Calculated properties

| compound | symmetry | functional | result |
|---|---|---|---|
| hexagonal ScNi3Si2 | No. 191 | DFT-r2SCAN | bulk modulus 177 GPa |
| LaMoN3 | C2/c | G0W0@r2SCAN, before the exciton | calculated band gap by G0W0, before the exciton 3.34 eV |
| Hf2InB | P63/mmc | DFT-r2SCAN | magnetic moment 0.0 μB per atom |
| tetragonal Al2SiSe | No. 122 | DFT-r2SCAN | bulk modulus 65 GPa |